r²SCAN molecular dynamics gives one impact of a neutral 5 eV H atom on F-terminated Si(100)-(2×1) (one F per dimer atom) (incident along the normal, on a line that passes 1.31 Å from Si 2.5 Å below the top and 0.63 Å from Si 3.9 Å below the top, slab at 0 K, depths below the host's highest atom, negative above it) (remark: one trajectory, not a mean) a slab kinetic energy at 0.3 fs of 0.00 eV, a slab kinetic energy at 2.3 fs of 0.00 eV, a slab kinetic energy at 4.4 fs of 0.00 eV, a slab kinetic energy at 6.4 fs of 0.00 eV, a slab kinetic energy at 8.5 fs of 0.00 eV and a slab kinetic energy at 10.5 fs of 0.00 eV. r²SCAN molecular dynamics gives one impact of a neutral 50 eV Ar atom on bare monoclinic HfO2(-111) slab (incident along the normal, aimed at a point 0.1 Å from the highest atom, which is O, on a line that passes 0.10 Å from O at the top and 1.82 Å from Hf 0.9 Å below the top, slab at 0 K, depths below the host's highest atom, negative above it) (remark: one trajectory, not a mean) a slab kinetic energy at 30.8 fs of 24.07 eV, a slab kinetic energy at 61.9 fs of 27.00 eV, a slab kinetic energy at 90.6 fs of 18.50 eV, a slab kinetic energy at 115.9 fs of 19.18 eV, a slab kinetic energy at 163.7 fs of 18.14 eV and a slab kinetic energy at 189.3 fs of 20.25 eV. r²SCAN molecular dynamics gives one impact of a neutral 4 eV Xe atom on pristine Pt(111) (incident at 45° from the normal, on a line that passes 1.30 Å from Pt at the top and 0.93 Å from Pt at the top, slab at 0 K, depths below the host's highest atom, negative above it) (remark: one trajectory, not a mean) a slab kinetic energy at 160.2 fs of 0.50 eV, a slab kinetic energy at 172.2 fs of 0.78 eV, a slab kinetic energy at 250.2 fs of 0.65 eV, a slab kinetic energy at 286.2 fs of 0.47 eV, a slab kinetic energy at 322.2 fs of 0.66 eV and a slab kinetic energy at 394.2 fs of 1.08 eV. r²SCAN molecular dynamics predicts that one impact of a neutral 15 eV He atom on pristine W(100) (incident along the normal, on a line that passes 0.70 Å from W at the top and 1.64 Å from W 1.5 Å below the top, slab at 0 K, depths below the host's highest atom, negative above it) (remark: one trajectory, not a mean) has a slab kinetic energy at 92.4 fs of 0.24 eV.